First-principles data

| formula | system | method | remark | result |
|---|---|---|---|---|
| HfO2-on-SiO2 dielectric stack on the (001) surface of silicon | Si atom (bonded to 4 Si at 2.36 to 2.39 Å; 5.6 Å from the defect's centre; 1.8 Å into the Si from the Si/SiO2 interface at the channel's upper face) at interstitial H (charge -1; 1.4 Å into the amorphous SiO2 from the Si/SiO2 interface at the channel's upper face) in a stack | HSE06 ΔSCF | atoms' shifts narrowly missed their lab check; one small model of the interface; the frozen core made Si's shifts 12% too large in test molecules | Si 2p binding energy shift with respect to the average in the interior of defect-free silicon -0.36 eV |
| Si3N4/Si(001) interface | Si atom (bonded to 4 Si at 2.35 to 2.38 Å; 3.8 Å from the defect's centre; 9.3 Å into the Si from the interface) at a Si vacancy (charge 0; 9.3 Å into the Si from the interface) in a stack | HSE06 ΔSCF | atoms' shifts narrowly missed their lab check; one small model of the interface; the frozen core made Si's shifts 12% too large in test molecules | Si 2p chemical shift relative to the same atom in the absence of the defect -0.14 eV |